Simulation summary

| crystal | symmetry | theory | remark | result |
|---|---|---|---|---|
| SrZnSbF | P4/nmm | HSE06+SOC | - | intrinsic electron or hole concentration at room temperature 1.2e+16 cm⁻³; intrinsic electron or hole concentration at 600 K 1e+18 cm⁻³; intrinsic electron or hole concentration at 900 K 6.1e+18 cm⁻³ |
| CaCuN | P42/mmc | HSE06+SOC | - | intrinsic electron or hole concentration at 900 K 8.2e+16 cm⁻³ |
| CuAu-ordered CuInTe2 | - | r2SCAN+SOC | The undoped crystal's own electrons and holes change the coefficient by 10 μV/K or more up to 10¹⁸ per cm³ at 300 K, up to 10¹⁹ at 600 K and up to 10²⁰ at 900 K, and the second set's often at heavier doping and lower temperature too. Those values, of which some even have their sign reversed, hang on the gap, and on giving electrons and holes the same relaxation time. r2SCAN usually makes a gap too narrow. HSE06 gives these bands a gap of 0.63 eV | intrinsic electron or hole concentration at room temperature 8.6e+16 cm⁻³; intrinsic electron or hole concentration at 600 K 2.4e+18 cm⁻³; intrinsic electron or hole concentration at 900 K 1e+19 cm⁻³ |
| B2 RuSi | - | HSE06+SOC | - | intrinsic electron or hole concentration at room temperature 1.7e+21 cm⁻³; intrinsic electron or hole concentration at 600 K 1.8e+21 cm⁻³; intrinsic electron or hole concentration at 900 K 1.8e+21 cm⁻³ |
| PdBr2 | C2/c | r2SCAN+SOC | The undoped crystal's own electrons and holes change the coefficient by 10 μV/K or more up to 10¹⁸ per cm³ at 600 K and up to 10¹⁹ at 900 K, and the second set's often at heavier doping and lower temperature too. Those values, of which some even have their sign reversed, hang on the gap, and on giving electrons and holes the same relaxation time. r2SCAN usually makes a gap too narrow. HSE06 gives these bands a gap of 1.84 eV | intrinsic electron or hole concentration at 600 K 1.3e+17 cm⁻³; intrinsic electron or hole concentration at 900 K 3.7e+18 cm⁻³ |
| rhombohedral CdIn4P4S | R3m | HSE06+SOC | - | intrinsic electron or hole concentration at 900 K 6e+15 cm⁻³ |
| Ga8SbAs7 | F-43m | HSE06+SOC | - | intrinsic electron or hole concentration at 600 K 2.1e+15 cm⁻³; intrinsic electron or hole concentration at 900 K 6.5e+16 cm⁻³ |
| tetragonal CuGa5S8 (copper gallium sulfide) | P-42m | r2SCAN+SOC | - | intrinsic electron or hole concentration at 900 K 2.4e+16 cm⁻³ |
| orthorhombic Ag2GeO3 | P212121 | HSE06+SOC | - | intrinsic electron or hole concentration at 900 K 4.2e+16 cm⁻³ |
| orthorhombic BaP4Te2 | Pnma | HSE06+SOC | - | intrinsic electron or hole concentration at 900 K 6.8e+15 cm⁻³ |
| tetragonal As4Cd2SiSn | I-4 | r2SCAN+SOC | The undoped crystal's own electrons and holes change the coefficient by 10 μV/K or more up to 10¹⁸ per cm³ at 600 K and up to 10¹⁹ at 900 K, and the second set's often at heavier doping and lower temperature too. Those values hang on the gap, and on giving electrons and holes the same relaxation time. r2SCAN usually makes a gap too narrow. HSE06 gives these bands a gap of 0.89 eV | intrinsic electron or hole concentration at room temperature 5.8e+13 cm⁻³; intrinsic electron or hole concentration at 600 K 3.9e+16 cm⁻³; intrinsic electron or hole concentration at 900 K 5e+17 cm⁻³ |
| monoclinic GePtS3 | C2/m | r2SCAN+SOC | - | intrinsic electron or hole concentration at 900 K 2.3e+16 cm⁻³ |
| tetragonal Al2GeTe | I-42d | r2SCAN+SOC | - | intrinsic electron or hole concentration at 600 K 4.1e+14 cm⁻³; intrinsic electron or hole concentration at 900 K 4.7e+16 cm⁻³ |
| orthorhombic CuScZrS4 (copper scandium zirconium sulfide) | Imma | HSE06+SOC | - | intrinsic electron or hole concentration at 600 K 2.4e+16 cm⁻³; intrinsic electron or hole concentration at 900 K 5.8e+17 cm⁻³ |
| orthorhombic CdHg2SeTe2 | Cmc21 | r2SCAN+SOC | The undoped crystal's own electrons and holes change the coefficient by 10 μV/K or more up to 10¹⁹ per cm³ at 300 K, up to 10²⁰ at 600 K and up to 10²⁰ at 900 K, and the second set's often at heavier doping and lower temperature too. Those values, of which some even have their sign reversed, hang on the gap, and on giving electrons and holes the same relaxation time. r2SCAN can close a real gap. HSE06 gives these bands a gap of 0.25 eV | intrinsic electron or hole concentration at room temperature 6.2e+17 cm⁻³; intrinsic electron or hole concentration at 600 K 2.7e+18 cm⁻³; intrinsic electron or hole concentration at 900 K 6.6e+18 cm⁻³ |
| orthorhombic Ca3SnH2 (calcium tin hydride) | Cmcm | HSE06+SOC | - | intrinsic electron or hole concentration at room temperature 5e+14 cm⁻³; intrinsic electron or hole concentration at 600 K 2.4e+17 cm⁻³; intrinsic electron or hole concentration at 900 K 2.9e+18 cm⁻³ |
| tetragonal Ca5Si3 (calcium silicide) | I4/mcm | HSE06+SOC | - | intrinsic electron or hole concentration at room temperature 1e+20 cm⁻³; intrinsic electron or hole concentration at 600 K 1.8e+20 cm⁻³; intrinsic electron or hole concentration at 900 K 3e+20 cm⁻³ |
| triclinic Cu2WO4 (copper tungsten oxide) | P-1 | r2SCAN+SOC | The undoped crystal's own electrons and holes change the coefficient by 10 μV/K or more up to 10¹⁹ per cm³ at 900 K, and the second set's often at heavier doping and lower temperature too. Those values, of which some even have their sign reversed, hang on the gap, and on giving electrons and holes the same relaxation time. r2SCAN usually makes a gap too narrow. HSE06 gives these bands a gap of 2.29 eV; The holes are so heavy that they may hop rather than move in bands, which the calculation assumes | intrinsic electron or hole concentration at 600 K 7.7e+15 cm⁻³; intrinsic electron or hole concentration at 900 K 7.3e+17 cm⁻³ |
| rhombohedral As2GeSe4 | R-3m | HSE06+SOC | - | intrinsic electron or hole concentration at 600 K 4.4e+16 cm⁻³; intrinsic electron or hole concentration at 900 K 1.2e+18 cm⁻³ |
| orthorhombic K2NaInAs2 (potassium sodium indium arsenide) | Ibam | r2SCAN+SOC | The undoped crystal's own electrons and holes change the coefficient by 10 μV/K or more up to 10¹⁸ per cm³ at 900 K, and the second set's often at heavier doping and lower temperature too. Those values hang on the gap, and on giving electrons and holes the same relaxation time. r2SCAN usually makes a gap too narrow. HSE06 gives these bands a gap of 1.37 eV | intrinsic electron or hole concentration at 900 K 4e+16 cm⁻³ |
| cubic CSi7 | P-43m | r2SCAN+SOC | The undoped crystal's own electrons and holes change the coefficient by 10 μV/K or more up to 10²⁰ per cm³ at 300 K, up to 10²⁰ at 600 K and up to 10²⁰ at 900 K, and the second set's often at heavier doping and lower temperature too. Those values hang on the overlap, and on giving electrons and holes the same relaxation time. r2SCAN can close a real gap. HSE06 gives these bands a gap of 0.20 eV | intrinsic electron or hole concentration at room temperature 4.8e+19 cm⁻³; intrinsic electron or hole concentration at 600 K 6.4e+19 cm⁻³; intrinsic electron or hole concentration at 900 K 9.4e+19 cm⁻³ |
| Ca3VN3 | Cmcm | HSE06+SOC | - | intrinsic electron or hole concentration at 900 K 7.2e+15 cm⁻³ |
| monoclinic CdC6O4Cl2·3H2O | C2/c | r2SCAN+SOC | The undoped crystal's own electrons and holes change the coefficient by 10 μV/K or more up to 10¹⁸ per cm³ at 900 K, and the second set's often at heavier doping and lower temperature too. Those values hang on the gap, and on giving electrons and holes the same relaxation time. r2SCAN usually makes a gap too narrow. HSE06 gives these bands a gap of 2.11 eV; The holes are so heavy that they may hop rather than move in bands, which the calculation assumes | intrinsic electron or hole concentration at 900 K 2.5e+17 cm⁻³ |
| tetragonal AgAlGeSe4 | I-4 | r2SCAN+SOC | - | intrinsic electron or hole concentration at 900 K 3.5e+15 cm⁻³ |